DFT results

With r²SCAN, we obtain for the (100) facet of scandium manganese silicide ScMnSi (space group P4/nmm, no. 129) (7.5 Å film) a calculated bandgap energy of 0.00 eV. With HSE06, we obtain for the (110) facet of Nb-Mo-Fe compound Nb5Mo4Fe (space group P4/mmm, no. 123) (9.0 Å film) a spin polarization near the Fermi level of 0.61 % and a largest atomic spin magnetic moment of 2.836 Bohr magnetons. Calculations on the (010) surface of U2SbAsSe2 (space group P21/m) (8.0 Å film) with PBEsol yield a surface energy γ of 1.10 J m-2. With r²SCAN, we obtain for V5Mn6Ge (space group Cmmm) (remark: doubtful) a V/N of 13.5 A^3/atom. Calculations on MnRu2As (space group Fm-3m) with r²SCAN yield a density of electronic states g(E) within roughly 0.2 eV on either side of the Fermi level of 0.574 states/eV per atom, an avg. Fermi velocity vF of 3.380 10⁵ m/s, a spin polarization near the Fermi level of 91.39 % and a largest atomic spin magnetic moment of 3.617 Bohr magnetons. With PBEsol, we obtain for a neutral vacancy on the Hf sublattice (V_Hf) (site 1 of 2) in ordered Hf0.75Zr0.25Ru (space group Pmmm, no. 47) (32-atom cell) a density of electronic states g(E) within roughly 0.4 eV on either side of the Fermi level of 0.320 states/eV per atom. With PBEsol, we obtain for substitutional Cl on the O site (Cl_O) (site 3 of 3) in copper indium oxide CuInO3 (space group R3m, no. 160) (1 in 21) a density of electronic states g(E) within roughly 0.4 eV on either side of the Fermi level of 0.463 states/eV per atom. With HSE03+SOC, we obtain for the (010) facet of Ag3SeF2 (space group Immm, no. 71) (5.2 Å film) a density of electronic states g(E) within roughly 0.2 eV on either side of the Fermi level of 0.198 states/eV per atom. Calculations on neutral Te on the Ga site (Te_Ga) (next to 1 In, 1 Se and 2 Te) in a sheet of Ga2In6TeSe7 (32-atom cell) with HISS yield an ionization potential (IP) of 6.20 eV. Calculations on the (001) facet of Ca-Ru-Sn compound CaRu4Sn6 (space group I-42m, no. 121) (4.9 Å film) with rMS-RPBEl yield an E_vac − EF of 4.33 eV. Calculations on a neutral Ag vacancy in KAgSe (space group P4/nmm) (24-atom cell) with r²SCAN yield a mean outward NN displacement Δr around the defect of 0.013 Å and a maximum atomic displacement in the host lattice of 0.146 Å. Calculations on the Nb-Co compound NbCo (space group Pnma, no. 62) with PBEsol+DMFT yield a calculated bandgap energy of 0.00 eV. With r²SCAN, we obtain for the (100) surface of SnGe2Se2Te (space group Cmc21) (8.7 Å film) a CBM depth below vacuum of 3.86 eV. With PBEsol+DMFT, we obtain for the (100) facet of TiWSiGe3 (space group C2, no. 5) (6.3 Å film) a largest lasting magnetic moment of any d shell in the paramagnetic regime of 0.146 Bohr magnetons, a maximum short-time (τ = 0) d-shell moment of 1.640 Bohr magnetons and a quasi-particle mass in units of the bare band mass of 1.058. Calculations on substitutional vanadium on the Mn site (next to 8 Al and 4 Mn) in Mn-Al compound Mn5Al8 (space group R3m, no. 160) (1 in 10) with PET-OMat-S (machine-learned potential) yield a ΔE_sub of 0.05 eV. With PBEsol, we obtain for substitutional Pb on the Si site (Pb_Si) in silicon dioxide (SiO2) (space group P6322, no. 182) (1 in 12) a ΔE_sub of 7.57 eV.